First-principles data

scandium nickel borocarbide, thin film exposing the (100) face, about 8 Å thick, orientation given in the ordered crystal's axes, with copper in place of the outermost nickel; PBEsol; mean nearest-neighbour distance: 1.791 Å; vertical height h between the lowest and highest atoms: 6.874 Å; nearest-neighbor distance between a substituted site and the rest of the film: 2.055 Å
CuAl7 in Cm, Ge substituting for Al (next to 8 Al and 4 Cu), 1 in 42; PET-OMAD-S (machine-learned potential); energy of substitution: 0.26 eV